- AuS2Cl in C2221, no. 20: rVV10 calculated direct band gap 0.945 eV
- BaMgO2 in P3121, no. 152: r²SCAN+D3(BJ) ε_s 12
- NaAgYInI6 in R3, -1% biaxial strain in the (0001) plane: PBEsol volume 38 Å^3/atom
- InAl6Sb3As4 in C2/m, no. 12, pressure: 8 GPa: OFR2 electronic density of states near the Fermi level (within about 0.4 eV) 0.329 states/eV per atom
- hafnium diselenide in P63mc, no. 186: vdW-DF3-opt1 calculated E_gap 0.4 eV [expt.: HfSe2 (P-3m1): band gap 1.1 eV]
- ordered VW0.5Mo0.5 in Fm-3m, no. 225, lattice fixed to that of Ta2WMo: PBEsol electronic density of states near the Fermi level (within about 0.2 eV) 1.024 states/eV per atom, Fermi-surface average of v_F 4.737 10⁵ m/s
- InGa3P2As2 in R3m, +1.12% shear strain between [0001] and [1-100]: WC strain energy per atom 0.317 meV/atom, τ 0.393 GPa
- RhTeS2 in C2/m, no. 12: r²SCAN+SOC calculated E_gap 0.0 eV